Calculated properties

Fe₇Ir in Im3̄m by r2SCAN => reflectance (450 nm) 53 %, reflectance (550 nm) 54 %, reflectance (633 nm) 55 %, reflectance (650 nm) 56 %
elpasolite Cs₂NaScBr₆ in Fm3̄m by r2SCAN+rVV10 => electron density of states mass 11 m_e, effective density of conduction states at 300 K 9.3e+20 per cm³, distance to the next conduction band 0.00 eV, hole mass 1.7 m_e, hole density of states mass 6.6 m_e, effective density of valence states at 300 K 4.3e+20 per cm³
CaIrGaSn in Cmc2₁ by r2SCAN => states at the Fermi level 0.41 per eV per atom
V₃TeI₄Cl₃ in Cm by r2SCAN+U+rVV10 shifted to the HSE06 gap => refractive index at 589 nm (along b) 2.25, refractive index at 589 nm (nearly perpendicular to the bc plane) 2.16, refractive index at 589 nm (at 10° from c) 2.35
Nb₃Mo₂Rh in P4/mmm by r2SCAN (remark: metallic, and in good metals electrons carry most of the heat) => electronic thermal conductivity by Wiedemann Franz at 300 K 32 W/(m K), bulk over shear modulus 3.28, longitudinal sound speed 5.74 km/s, transverse sound speed 2.67 km/s, mean sound speed 3.01 km/s, Debye temperature 352 K, minimum lattice thermal conductivity 0.95 W/(m K)
Ba3In6Sn5 in Pmmn by r2SCAN => mean Bader charge (Ba) 1.27 e, mean Bader charge (In) -0.15 e, mean Bader charge (Sn) -0.59 e
BaPd₂AgIn₄ in R3̄m by r2SCAN => plasma frequency 5.06 eV, rms Fermi velocity 7.52 ×10⁵ m/s, resistivity times mean free path 15.3 ×10⁻¹⁶ Ω m², lowest plasma frequency 2.80 eV, highest plasma frequency 5.87 eV, resistivity times mean free path along best axis 11.8 ×10⁻¹⁶ Ω m²
BaIr2Zn in R3m by r2SCAN => magnetisation 0.083 T, spin polarisation at Fermi level -55 %